When Ca1 La2 O6 Pt1 (P21/c) is calculated with r²SCAN, the La NQCC (absolute value) is 63.3 MHz and the maximum lanthanum nuclear quadrupole resonance (NQR) frequency is 13.5 MHz.